Task: estimate the r2SCAN meta-GGA result for CaFeOS (Cmc2₁).
Answer: maximum spin magnetic moment on a single atom 3.380 μ_B

Task: estimate the PBEsol+SOC result for Tl₂PuCl₆ (P3̄m1).
Answer: maximum spin magnetic moment on a single atom 3.834 μ_B and largest single-atom μ_orb (magnitude) 3.029 μ_B